Computed values

## LiPS3 in C2/m, (110) surface, 16.9 Å film
DFT (PBE) results
electron affinity: 4.5 eV

## orthorhombic HfPbO3 in No. 62, (001) slab, 5.8 Å thick film
DFT-LDA results
electron affinity: 2.0 eV

## GaAsP2Se6 in R3, sheet, 2 layers
r2SCAN+rVV10 results
electron affinity: 4.4 eV

## stishovite (SiO2) in No. 136, (100) slab, 12.6 Å thick film
LAK results
electron affinity: 3.5 eV
measured: SiO2 (amorphous): electron affinity 0.9 eV (298 K)